| Compound | Symmetry | Functional | Hyperbolic bandwidth [eV] | Average imaginary part of the interband relative permittivity (800–2500 nm) |
|---|---|---|---|---|
| Rh<sub>2</sub>S<sub>2</sub>Sc<sub>7</sub> | #44 | r2SCAN | 0.00 | 36 |
| Ga<sub>2</sub>MgNi<sub>3</sub> | #194 | r2SCAN | 0.00 | 28 |
| Rh<sub>2</sub>RuSc<sub>4</sub> | #166 | r2SCAN | 0.00 | 45 |
| PdPt<sub>2</sub>Zn<sub>3</sub> | #123 | r2SCAN | 0.00 | 15 |